DFT results

compound  case  functional  remark  quadrupole coupling constant e²qQ/h of ⁷⁵As [MHz]  net spin within the atom's Voronoi cell [electrons]
ZB gallium monoarsenide  silicon incorporated on the gallium sublattice complexed with a hydrogen interstitial, charge +1, spin 1/2, about C3v symmetry, nucleus: As with 4 Ga at 2.44 to 2.45 Å, 8.5 Å from the atom with the most spin, mean of 3 alike  PBEsol on HSE06 geometries  this charge is never the stable one  6.70  0.009